Pt (Fm-3m), free-standing (110) slab, 1.8 nm thick,, thickness of 13 atomic planes by DFT (PBEsol) (remark: not checked against measurements) -> energy per atom relative to the bulk crystal at 0 K 0.239 eV/atom, effective surface energy γ_eff at 0 K (excess energy per nominal area) 2.30 J/m^2
ScAl3 (Pm-3m), freestanding 0.55-nm-diameter nanowire oriented along the [110] direction, 8 atoms/cell, cell formula Al6Sc2 by RPBE on rescaled r²SCAN geometries (remark: not checked against measurements) -> energy per atom relative to the bulk crystal at 0 K 0.998 eV/atom, effective surface energy γ_eff at 0 K (excess energy per nominal area) 1.25 J/m^2
TiN (Fm-3m), free-standing (111) slab, 0.37 nm thick,, 3 atomic planes, top and bottom surfaces terminated by titanium by RPBE on rescaled r²SCAN geometries (remark: not checked against measurements) -> energy per atom relative to the bulk crystal at 0 K (excess atoms referenced to Ti metal) 0.532 eV/atom, surface energy per nominal area at 0 K (excess atoms referenced to Ti metal) 1.62 J/m^2
Al (Fm-3m), free-standing (110) slab, 0.71 nm thick,, thickness of 5 atomic planes by r2SCAN meta-GGA (remark: not checked against measurements) -> energy per atom relative to the bulk crystal at 0 K 0.303 eV/atom, effective surface energy γ_eff at 0 K (excess energy per nominal area) 1.08 J/m^2
AlPt (P2_13), free-standing (111) slab, 0.56 nm thick,, 8-atomic-layer slab, asymmetrically terminated, top ending in Pt and truncated 0.87 Å above the next Al layer by RPBE on rescaled r²SCAN geometries (remark: not checked against measurements) -> energy per atom relative to the bulk crystal at 0 K 0.514 eV/atom, effective surface energy γ_eff at 0 K (excess energy per nominal area) 1.56 J/m^2
RhSi (Pnma), freestanding 0.47-nm-diameter nanowire oriented along the [001] direction, 8 atoms/cell, cell formula Rh4Si4 by RPBE on rescaled r²SCAN geometries (remark: not checked against measurements; partly reconstructed from the ideal cut) -> energy per atom relative to the bulk crystal at 0 K 1.277 eV/atom, effective surface energy γ_eff at 0 K (excess energy per nominal area) 1.71 J/m^2
MoP (P-6m2), free-standing (0001) slab, 3.02 nm thick,, 19 atomic planes, top and bottom surfaces terminated by molybdenum by PBEsol on rescaled r²SCAN geometries (remark: not checked against measurements) -> energy per atom relative to the bulk crystal at 0 K (excess atoms referenced to Mo metal) 0.205 eV/atom, surface energy per nominal area at 0 K (excess atoms referenced to Mo metal) 3.49 J/m^2
NiSi2 (Fm-3m), free-standing (111) slab, 4.04 nm thick,, 39 atomic planes, both surfaces ending in Si 0.78 Å above the adjacent Ni plane as cut by RPBE on rescaled r²SCAN geometries (remark: not checked against measurements) -> energy per atom relative to the bulk crystal at 0 K 0.037 eV/atom, effective surface energy γ_eff at 0 K (excess energy per nominal area) 0.89 J/m^2